Calculated properties

Cd$_{6}$Te$_{5}$Se (space group No. 157), +2.4% biaxial strain in (0001), no Poisson relaxation
functional: PBE+D3
effective mass of electrons: 0.04 m_e

SiGe3O8 (space group Immm)
functional: DFT-PBE
effective mass of electrons: 0.26 m_e

Mg2SnGeO6 (space group R3)
functional: DFT-PBE
effective mass of electrons: 0.31 m_e

GaAl2PAs2 (space group P3m1), +0.75% uniaxial strain along [0001]
functional: PBEsol+D3
effective mass of electrons: 0.33 m_e

HfZr$_{2}$TiO$_{8}$ (space group No. 6), (001)-plane biaxial strain: -1.5%
functional: DFT-PBEsol
effective mass of electrons: 1.21 m_e

YScGaN$_{3}$ (space group No. 44), (001)-plane biaxial strain: -3%
functional: DFT-PBEsol
effective mass of electrons: 0.34 m_e

1T-HfSe2 (space group P-3m1), +3% biaxial strain in the (0001) plane
functional: rev-vdW-DF2
effective mass of electrons: 0.57 m_e

RbKH$_{4}$N$_{2}$ (space group No. 6), +0.75% [100] uniaxial strain
functional: DFT (r2SCAN)
effective mass of electrons: 0.44 m_e